Computed values

Formula & System & Method & Remark & Initial-state O 1s binding-energy shift (relative to its element's mean in the defect-free film) [eV] & Initial-state O 1s binding-energy shift (relative to the same atom without the defect) [eV] \\
\hline
non-crystalline In–Ga–Zn oxide with [In]:[Ga]:[Zn] = 5:1:3 & O atom (bonded to 1 In, 1 Ga and 1 Zn; to 2 In, 1 Ga and 1 Zn without the defect; 3.50 Å from the defect) at interstitial H (charge -1; as a hydroxyl; nearest metals Zn at 2.5 Å, Zn at 2.8 Å, In at 2.8 Å, In at 2.8 Å and Zn at 2.8 Å) & DFT (r2SCAN) & not checked against measurements; a learned potential made the glass; it may ionize in a larger cell; metals trap two of the electrons, and in HSE06 such forms are almost never as stable as charge +1; includes a lasting rearrangement of the glass; without the cell's charged background, about 0.2 eV higher per unit of positive charge; with the core hole its sign may differ & 0.05 & 0.03 \\
amorphous gallium zinc oxide with an atomic Ga:Zn ratio of 2:1 & O atom (bonded to 2 Ga and 1 Zn; 2.65 Å from the defect) at an O vacancy (charge +2; the missing O was bonded to 2 Ga and 2 Zn; nearest metals Ga at 2.2 Å, Zn at 2.4 Å, Ga at 2.4 Å, Zn at 2.7 Å and Zn at 2.8 Å) & DFT (r2SCAN) & not checked against measurements; a learned potential made the glass; without the cell's charged background, about 0.2 eV higher per unit of positive charge; with the core hole its sign may differ & 0.24 & 0.56 \\
amorphous indium zinc oxide with an atomic In:Zn ratio of 2:1 & O atom (bonded to 3 In and 1 Zn; 2.92 Å from the defect) at an O vacancy holding one H (charge +1; as H on metal; the missing O was bonded to 3 In and 1 Zn; nearest metals Zn at 2.0 Å, In at 2.1 Å, In at 2.2 Å, In at 2.8 Å and In at 3.5 Å) & DFT (r2SCAN) & not checked against measurements; a learned potential made the glass; without the cell's charged background, about 0.2 eV higher per unit of positive charge; with the core hole its sign may differ & 0.11 & 0.17 \\
amorphous In-Zn oxide (In:Zn = 5:1) & O atom (bonded to 3 In; 3.25 Å from the defect) at an O vacancy with one H 3.7 Å away (charge -1; as H on metal; the missing O was bonded to 3 In; the metals nearest to the vacant site are In at 1.9 Å, In at 2.0 Å, In at 2.4 Å, In at 2.7 Å and Zn at 4.0 Å) & DFT (r2SCAN) & not checked against measurements; a learned potential made the glass; the structure isn't a minimum in HSE06; it may ionize in a larger cell; metals trap two of the electrons, and in HSE06 such forms are almost never as stable as charge +1; without the cell's charged background, about 0.2 eV higher per unit of positive charge; with the core hole its sign may differ & -0.45 & 0.05 \\